Computed values

DD-PBE0 on HSE06 geometries predicts that a nearest-neighbor H_i–W_Hf pair in ordered Hf0.5Zr0.5O2 (#7) (polar orthorhombic phase, Hf and Zr in alternate (001) planes, charge -1, spin 1, about C1 symmetry, nucleus: Hf with 7 O at 2.04 to 2.28 Å, 3.34 Å from the atom with the most spin) (remark: hardly checked against measurements for such a metal; the isotropic part lacks core polarization) has an isotropic ¹⁷⁷Hf hyperfine coupling a of 4.50 MHz and an axial ¹⁷⁷Hf hyperfine coupling b (A∥ = a + 2b) of 0.29 MHz.

r2SCAN on HSE06 geometries gives a nearest-neighbor Sc_Hf–F_O pair in polar orthorhombic HfO2 (#29) (charge +1, spin 1/2, on the O site with 3 Hf at a mean 2.10 Å, about C1 symmetry, nucleus: Hf with 7 O at 2.09 to 2.21 Å, 2.14 Å from the atom with the most spin) (remark: a lower, rearranged state exists; the electron may be partly the host's own; the isotropic part lacks core polarization) an isotropic ¹⁷⁷Hf hyperfine coupling a of -19.6 MHz and an axial ¹⁷⁷Hf hyperfine coupling b (A∥ = a + 2b) of -0.73 MHz.

DD-PBE0 on HSE06 geometries predicts that a nearest-neighbor Ti_Hf–Si_Hf pair in zircon-type HfSiO4 (charge +1, spin 1/2, about C1 symmetry, nucleus: Hf with 8 O at 2.07 to 2.48 Å, 2.16 Å from the atom with the most spin) (remark: the isotropic part lacks core polarization) has an isotropic ¹⁷⁷Hf hyperfine coupling a of -16.5 MHz and an axial ¹⁷⁷Hf hyperfine coupling b (A∥ = a + 2b) of -0.64 MHz.